First-principles data

Task: estimate the r2SCAN result for an In atom (bonded to 6 O; 3.25 Å from the defect) at an O vacancy (charge +2; the missing O was bonded to 3 Ga; nearest metals Ga at 1.7 Å, Ga at 2.1 Å, Ga at 2.7 Å, Ga at 2.7 Å and In at 3.3 Å) in a-InGaZnO4 (cooling rate 3 K/ps) (remark: not checked against measurements; a learned potential made the glass; includes a lasting rearrangement of the glass; without the cell's charged background, about 0.2 eV higher per unit of positive charge; with the core hole its sign may differ).
Answer: initial-state In 1s binding-energy shift (relative to its element's mean in the defect-free film) -0.14 eV and initial-state In 1s binding-energy shift (relative to the same atom without the defect) 0.12 eV